{"compound": "initially bare Si(111), with adatoms and rest atoms (2×2), after adsorbing 10.4 Cl per nm²", "system": "removal of one surface atom as SiCl2(g), 1.53 nm² cell", "method": "rev-vdW-DF2//r²SCAN+rVV10", "remark": "not checked against measurements; a rebuilt layer, which a real surface needn't reach; an upper bound", "removal energy at the easiest site found, with any ligands taken from the surface [eV]": 1.50}
{"compound": "initially bare GaAs(110), after adsorbing 3.0 H per nm²", "system": "removal of one surface atom as AsH3(g), 1.35 nm² cell", "method": "r²SCAN+rVV10", "remark": "not checked against measurements; an upper bound", "removal energy at the easiest site found, with any ligands taken from the surface [eV]": 2.78}
{"compound": "germanium (100) surface, initially bare with p(2×2) buckled dimers, with 3.1 × 10¹⁴ S atoms/cm² adsorbed", "system": "removal of one surface atom as Ge(g), 1.28 nm² slab cell", "method": "rev-vdW-DF2//r²SCAN+rVV10", "remark": "not checked against measurements; a rebuilt layer, which a real surface needn't reach; an upper bound", "removal energy at the easiest site found, with any ligands taken from the surface [eV]": 4.59}
{"compound": "initially bare Rh(100), after adsorbing 3.5 Br per nm²", "system": "removal of one surface atom as RhBr3(g), 1.15 nm² cell", "method": "rev-vdW-DF2//r²SCAN+rVV10", "remark": "not checked against measurements; an upper bound", "removal energy at the easiest site found, with any ligands taken from the surface [eV]": 8.51}
{"compound": "clean Au(111) surface after uptake of 6.9 Cl atoms/nm²", "system": "removal of one surface atom as AuCl(g), 0.87 nm² slab cell", "method": "RPBE//r²SCAN+rVV10", "remark": "not checked against measurements; a rebuilt layer, which a real surface needn't reach; an upper bound", "removal energy at the easiest site found, with any ligands taken from the surface [eV]": 1.48}
{"compound": "initially bare rutile SnO2(110), after adsorbing 3.1 HF per nm²", "system": "removal of one surface atom as SnF4(g), 1.29 nm² cell", "method": "HSE06//r²SCAN+rVV10", "remark": "not checked against measurements; an upper bound; sensitive to the slab's thickness", "removal energy at the easiest site found, with any ligands taken from the surface [eV]": 7.59}
{"compound": "diamond(100)-(2×1), with one H on each dimer atom, after replacing 4.0 H per nm² by F", "system": "removal of one surface atom as CF(g), 1.01 nm² slab cell", "method": "HSE06//r²SCAN+rVV10", "remark": "not checked against measurements; an upper bound", "removal energy at the easiest site found, with any ligands taken from the surface [eV]": 9.49}
{"compound": "clean Mo(211) surface after uptake of 4.1 N atoms/nm²", "system": "removal of one surface atom as Mo(g), 0.97 nm² slab cell", "method": "r²SCAN+rVV10", "remark": "not checked against measurements; a rebuilt layer, which a real surface needn't reach; an upper bound; r2SCAN+rVV10's magnetism here may be an artefact", "removal energy at the easiest site found, with any ligands taken from the surface [eV]": 6.69}
{"compound": "H-saturated 4H-SiC(0001) (one H on each topmost Si) after 4.1 HF/nm² of adsorption", "system": "removal of one surface atom as SiHF2(g), 0.98 nm² slab cell", "method": "rev-vdW-DF2//r²SCAN+rVV10", "remark": "not checked against measurements; a rebuilt layer, which a real surface needn't reach; an upper bound; on the hexagonally stacked one of this polytype's two terraces", "removal energy at the easiest site found, with any ligands taken from the surface [eV]": 4.07}
{"compound": "rearranged form of amorphous Al2O3 with F, after adsorbing 7.2 HF per nm²", "system": "removal of one surface atom as AlF3(g), 1.11 nm² cell", "method": "HSE06//r²SCAN+rVV10", "remark": "not checked against measurements; a rebuilt layer, which a real surface needn't reach; an upper bound; one patch of a glass that a learned potential made", "removal energy at the easiest site found, with any ligands taken from the surface [eV]": 2.20}
{"compound": "initially bare Al(100), after adsorbing 9.4 Br per nm²", "system": "removal of one surface atom as AlBr(g), 1.27 nm² cell", "method": "r²SCAN+rVV10", "remark": "not checked against measurements; a rebuilt layer, which a real surface needn't reach; an upper bound", "removal energy at the easiest site found, with any ligands taken from the surface [eV]": 2.33}
{"compound": "clean Pd(111) surface after uptake of 3.8 Br atoms/nm²", "system": "removal of one surface atom as Pd(g), 0.79 nm² slab cell", "method": "RPBE//r²SCAN+rVV10", "remark": "not checked against measurements; an upper bound; its electronic state is in doubt; r2SCAN+rVV10's magnetism here may be an artefact", "removal energy at the easiest site found, with any ligands taken from the surface [eV]": 3.63}
{"compound": "initially bare Nb(110), after adsorbing 19.6 O per nm²", "system": "removal of one surface atom as Nb(g), 0.92 nm² cell", "method": "r²SCAN+rVV10", "remark": "not checked against measurements; a rebuilt layer, which a real surface needn't reach; an upper bound", "removal energy at the easiest site found, with any ligands taken from the surface [eV]": 8.15}
{"compound": "SrO-terminated tetragonal SrTiO3 (001), originally clean, after adsorbing 9.9 HBr per square nanometre", "system": "removal of one surface atom as SrBr2(g), 1.21 nm² slab cell", "method": "r²SCAN+rVV10", "remark": "not checked against measurements; a lower structure may exist; a rebuilt layer, which a real surface needn't reach; an upper bound", "removal energy at the easiest site found, with any ligands taken from the surface [eV]": 3.29}
{"compound": "TiN (100) surface, bare before adsorption, with 1.4 × 10¹⁴ S atoms/cm² adsorbed", "system": "removal of one surface atom as TiS(g), 0.71 nm² slab cell", "method": "rev-vdW-DF2//r²SCAN+rVV10", "remark": "not checked against measurements; a rebuilt layer, which a real surface needn't reach; an upper bound", "removal energy at the easiest site found, with any ligands taken from the surface [eV]": 7.52}
{"compound": "HCl-treated TiO2 anatase (001) (bare before treatment, 7.0 HCl/nm² adsorbed)", "system": "removal of one surface atom as H2O(g), 1.28 nm² slab cell", "method": "HSE06//r²SCAN+rVV10", "remark": "not checked against measurements; a rebuilt layer, which a real surface needn't reach; an upper bound; the starting surface has a lower form", "removal energy at the easiest site found, with any ligands taken from the surface [eV]": 0.96}